Calculated properties

Formula & Space group & System & Functional & Remark & Result \\
\hline
transition state of the gas-phase ligand exchange Rh(C2H4)2(acac) + GeH4 → RhH(C2H4)2 + GeH3OC(CH3)(CHC(CH3)(O)) & - & singlet path, step 2 of 2; acac: acetylacetonate & ωB97X-D3(BJ) & - & scissile Rh–O bond distance 2.21 Å; rhodium-oxygen bond order from Mayer analysis for the bond that the reaction breaks 0.38; scissile Ge–H bond distance 2.80 Å; germanium-hydrogen bond order from Mayer analysis for the bond that the reaction breaks 0.04; d(Rh–H) for the bond formed by the reaction 1.56 Å; Mayer bond order of the new Rh–H bond made by the reaction 0.87 \\
oxygen vacancy (V_O) in the vicinity of the Al$_2$SiO$_5$/GaN(0001) interface & - & at 2.5 Å from interface 2 into amorphous Al$_2$SiO$_5$ (GaN (000$\bar{1}$), N face, against Al$_2$SiO$_5$), site bonded to 1 Al plus 1 Si & r2SCAN & one site in one model; shallow levels aren't counted; a nearby site is lower; a lower state of another sort isn't counted; a lower structure may be missing & lowest-energy charge state with the Fermi level at the GaN valence band edge 2 e; stable defect charge state at E$_F$ = E$_C$ of GaN 0.00 e \\
ScBr$_2$Cl + HCl → ScBrCl$_2$ + HBr (gas-phase protonolysis) & - & - & CCSD(T)//ωB97X-D3(BJ) & the same calculation in ωB97M-V missed its lab check on transition metals' reaction enthalpies & H(products) − H(reactants) at 298 K 2.6 kJ/mol \\
3C-SiC & F-43m & Mo on Si's site, 3C polytype, charge +1, spin 1/2, about D2d symmetry, nucleus: Si with 4 C at 1.87 to 1.90 Å, 3.13 Å from the atom with the most spin, mean of 8 alike & HSE06 & the isotropic part lacks core polarization & ²⁹Si principal hyperfine coupling constant (smallest in magnitude) -34.2 MHz; intermediate-magnitude principal value of the ²⁹Si hyperfine tensor -34.5 MHz; largest-magnitude principal component of A(²⁹Si) -42.6 MHz \\
zincblende Si$_{0.5}$Ge$_{0.5}$ & - & $\mathrm{Cr_{i}}$ center, ordered alloy phase, nearly tetrahedral (~Td) spin-5/2 center, charge state +1 & r2SCAN on HSE06 geometries & - & total chromium spin population 3.91 electrons; total germanium spin population 0.49 electrons; total silicon spin population 0.59 electrons \\
the reaction Ta(CH2)(CH3)* → Ta(CH3)* + CH2* on N-terminated ε-TaN(10-11) & - & - & harmonic transition-state theory on rev-vdW-DF2 & this method missed its lab check on barriers & log10 of the forward rate coefficient in s⁻¹ at 200 °C 6.9; log10 of the forward rate coefficient in s⁻¹ at 300 °C 8.2; log10 of the forward rate coefficient in s⁻¹ at 400 °C 9.1; 300 °C reverse rate constant per site at unit coverages, log10(k/s⁻¹) 8.8 \\
amorphous HfO2 on amorphous In2O3 & - & O atom (bonded to 1 O at 1.44 Å, 2 Hf at 2.25 to 2.37 Å and 1 La at 2.47 Å; bonded to the added La; 2.4 Å into the amorphous HfO2 from the interface) at an O vacancy with 2 La in place of 2 Hf beside it (charge +2; 1.5 Å into the amorphous HfO2 from the interface) in a stack & HSE06 ΔSCF & atoms' shifts narrowly missed their lab check; one small model of the interface; includes a wider rearrangement of the stack & O 1s core-level shift (CLS) referenced to the same atom in the defect-free cell 3.10 eV \\
the reaction SiH2Cl2* → SiHCl2* + H* on Si-terminated TaSi2(10-12) precovered with 15.7 F per nm² & - & 1.53 nm² cell & rev-vdW-DF2 & this method missed its lab check on clean surfaces' barriers; the layer has a lower arrangement that the search missed; the surface itself rearranges; counts from the reactant's rearranged layer; the search may have missed a lower arrangement of the layer; may include a further rebuilding of the surface & saddle-point energy with respect to the gaseous reactant 1.41 eV \\
non-crystalline Ga-Zn oxide of metal composition Ga:Zn = 1:1 & - & O atom (neighbours Ga at 1.86 Å (which has 4 O), Ga at 1.89 Å (4 O), Zn at 1.97 Å (4 O)), defect-free, melt-quenched sample 8 & r2SCAN & not checked against measurements; a learned potential made the glass & O 1s XPS binding energy shift (initial-state approximation) referenced to the mean of all O sites in the defect-free film 0.28 eV \\
an intermediate of the gas-phase ligand exchange WOF4 + Al(N(CH3)2)3 → WO(N(CH3)2)F3 + Al(N(CH3)2)2F & - & singlet, with both the old and the new bonds & PW6B95-D3(BJ)//ωB97X-D3(BJ) & not checked against measurements & enthalpy relative to the separated reactants at 298 K -181.0 kJ/mol \\
product complex of the gas-phase protolysis Ni(CH2CHCH2)Cp + CH3SH → Ni(CH2CHCH2)(CH3S) + CpH & - & calculated as a singlet & ωB97X-D3(BJ) & - & scissile Ni–C bond distance 2.16 Å; nickel-carbon bond order from Mayer analysis for the bond that the reaction breaks 0.84; scissile H–S bond distance 4.89 Å; hydrogen-sulfur bond order from Mayer analysis for the bond that the reaction breaks 0.00; d(Ni–S) for the bond formed by the reaction 2.16 Å; Mayer bond order of the new Ni–S bond made by the reaction 0.90 \\
InAlP2 & P-4m2 & Mn on Al's site & r2SCAN with HSE06 band edges & less sure for a partly filled d or f shell; this method missed its lab check & transition level ε(0/1−) measured from the VBM 0.63 eV; transition level ε(0/1−) measured down from the CBM 1.63 eV \\
molybdenum mononitride & Pnma, orthorhombic & $\mathrm{Na_{i}}$ center & RPBE on r2SCAN geometries & not checked against measurements; the perfect host can distort, which makes this less sure; it pushes an atom of Mo off its site & E$_{sol}$(Na) vs. bulk Na 7.79 eV \\
gas-phase ion-pair formation e⁻ + AsMe2(NEtMe) → AsMe2⁻ + NEtMe⁺ (rearranged) + e⁻ & - & - & PBE0-D3(BJ)//ωB97X-D3(BJ) & not checked against measurements & thermochemical threshold at 0 K 6.98 eV \\
*CoCl$_2$ + *SiCl$_3$ → *CoCl + *SiCl$_4$ on the mixed Co/Si-terminated CoSi$_2$(110) surface & - & - & harmonic transition-state theory on optB88-vdW//rev-vdW-DF2 & the same calculation in rev-vdW-DF2 missed its lab check on barriers; the saddle is only one stage's, and another may be higher; a much lower path may exist; DFT didn't follow the whole path & log10 of the forward rate constant in s⁻¹ at 200 °C, per site at unit coverages -8.6; log10 of the forward rate constant in s⁻¹ at 300 °C, per site at unit coverages -4.8; log10 of the forward rate constant in s⁻¹ at 400 °C, per site at unit coverages -2.1; 300 °C reverse rate constant per site at unit coverages, log10(k/s⁻¹) -3.7 \\
titanium disilicide & Fddd, orthorhombic & isolated 2.98 nm thick (001) slab, a shortest and c longest, 14 atomic planes, 5.1 ordered N adatoms per nm² on the top side, I ∥ [1$\bar{1}$0] at 300 K & RPBE on rescaled r2SCAN geometries & not checked against measurements; functionals differ widely on its moments & ballistic Landauer conductance per unit width at μ − E$_F$ = -0.2 eV 20.8 G₀/nm; ballistic Landauer conductance per unit width at μ − E$_F$ = -0.1 eV 19.2 G₀/nm; ballistic Landauer conductance per unit width at μ − E$_F$ = +0.1 eV 17.6 G₀/nm; ballistic Landauer conductance per unit width at μ − E$_F$ = +0.2 eV 17.8 G₀/nm \\